Computed values

| Compound | Symmetry | System | Method | Result |
|---|---|---|---|---|
| MgZnPI | Pc, #7 | 2:2 superlattice | SevenNet-l3i5 (machine-learned potential) | mean atomic volume 28.3 Å³/atom |
| Mo2AsPO | P2/m, #10 | 1:1 superlattice | DFT (PBEsol) | ΔHf -0.55 eV per atom |
| ScVGe2 | Pmn21 | - | WC | mean atomic volume 16.4 Å³/atom |
| TaVNb2N4 | Pmm2, #25 | 2:2 superlattice | AM05 | calculated VBM–CBM gap 0.00 eV |